* LaO6Pb2Ta [#148]: SevenNet-0 (machine-learned potential) modulus of rigidity (Hill average) 29.25 GPa, VRH-averaged elastic modulus E 79.14 GPa, elastic stiffness coefficient c11 134.8 GPa, elastic stiffness coefficient c12 90.77 GPa, elastic stiffness coefficient c13 56.57 GPa, elastic stiffness coefficient c33 134.4 GPa
* Ge3SeTe2 [#156], (0001) biaxial strain, ε = +1.2%: PBEsol (remark: without LO-TO splitting) maximum zone-center phonon frequency (no LO-TO splitting) 178 cm-1
* RhV [#221]: r2SCAN enthalpy of formation -0.30 eV/atom
* ordered Ga0.5Al0.5N [#166], at p = 6 GPa: TPSSh computed E_g (direct) 4.098 eV
* ScCoNiB2 [I-4m2]: HSE06 enthalpy of formation -0.50 eV/atom
* AuCaRuSi2 [#119]: HISS DOS near E_F (about ±0.2 eV) 0.218 states/eV per atom, modulus of rigidity (Hill average) 91.70 GPa, VRH-averaged elastic modulus E 225.3 GPa, elastic stiffness coefficient c11 245.9 GPa, elastic stiffness coefficient c12 105.7 GPa, elastic stiffness coefficient c13 74.68 GPa
* O6TiV3 [#146]: PBEsol DOS near E_F (about ±0.2 eV) 0.496 states/eV per atom, near-E_F spin polarization 52.56 %, maximum local spin moment 1.166 μB
* Ga4IrLa2Pd [#38]: HSE12+SOC average volume per atom 20.6 Å^3/atom
* Au2RhSc [#123], -3% axial strain in the [110] direction: LDA DOS near E_F (about ±0.2 eV) 0.118 states/eV per atom, σ (uniaxial, tension positive) -7.797 GPa
* BrCl5GeKTl [#44]: rev-vdW-DF2 lowest zone-center optical phonon frequency (negative if imaginary) 12.30 cm-1
* Nb4CuSn [I422]: r2SCAN DOS near E_F (about ±0.2 eV) 0.747 states/eV per atom
* Cd2HgTe6Zn3 [#156]: HSE06 enthalpy of formation -0.54 eV/atom